Simulation summary

Q: What does LAK on r2SCAN geometries give for an O atom (bonded to 2 In and 2 Zn; 3.51 Å from the defect) at an O vacancy holding one H (charge -1; as H on metal; the missing O was bonded to 1 In, 1 Ga and 1 Zn; nearest metals Zn at 1.6 Å, In at 2.0 Å, Ga at 2.5 Å, Zn at 3.1 Å and Zn at 3.5 Å) in a-InGaZnO4 model prepared by cooling at 270 K/ps (remark: such values missed their lab check; a learned potential made the glass; it may ionize in a larger cell; metals trap two of the electrons, and in HSE06 such forms are almost never as stable as charge +1; includes a lasting rearrangement of the glass)?
A: The C_Q (e²qQ/h) of ¹⁷O is 2.64 MHz.